1. CdCl6CsSc in #149: DFT-PBEsol total (electronic + ionic) dielectric constant 7.1
2. AlGaInN4Y in #6: DFT-PBEsol total (electronic + ionic) dielectric constant 12.2
3. Sr4AsBiO in I4mm: DFT-PBEsol (remark: doubtful) total (electronic + ionic) dielectric constant 22.2
4. Cs2PbZnF6 in Fm-3m: DFT-r2SCAN total (electronic + ionic) dielectric constant 11.3